DFT results

| compound | symmetry | system | functional | remark | result |
|---|---|---|---|---|---|
| β-gallia | - | Sc$_{Ga}$, octahedral Ga site, neutral, 1e20 defects/cm³ | HSE06 (partly with r2SCAN force constants) + T-matrix and Boltzmann transport | the same calculation in r2SCAN missed its lab check; the longest shear waves are probably too slow | mean phonon-defect scattering rate from the mass change alone (1 THz) 0.0097 ns⁻¹ |
| 4H-SiC | P63mc | Ge on C's site, 4H polytype, hexagonal (h) C site, charge +1, 1 unpaired electron, no free-carrier scattering, 1e20 defects/cm³ | r2SCAN + T-matrix and Boltzmann transport | this method missed its lab check on dopants that give free carriers; leaves out scattering by the defect's spin or reorientation; rough, as its electronic state depends on the k-points | mean phonon-defect scattering rate from the mass change alone (2 THz) 0.38 ns⁻¹; mean phonon-defect scattering rate from the mass change alone (3 THz) 2.4 ns⁻¹; mean phonon-defect scattering rate from the mass change alone (4 THz) 11 ns⁻¹; mean phonon-defect scattering rate from the mass change alone (6 THz) 180 ns⁻¹; mean phonon-defect scattering rate from the mass change alone (8 THz) 120 ns⁻¹; mean phonon-defect scattering rate from the mass change alone (12 THz) 62 ns⁻¹ |